First-principles data

According to a mean-field microkinetic model on rev-vdW-DF2 (worse than guessing on published processes), Ru thermal ALD on Ru(0001) with Ru(DMBD)(CO)$_3$ as the precursor and HCHO as the co-reactant (doses: 10 Pa for 2 s then 100 Pa for 10 s, with 5 s purges, dmbd: 2,3-dimethylbutadiene) (remark: this model missed its lab check; the model has no sink for the precursor's carbon, so any that stays limits growth; no growth of Ru, with solid C favoured; that may be false, as this functional puts deposition too far uphill; not yet steady) has a net Ru growth per cycle at 100 °C of 0.00 atoms/nm².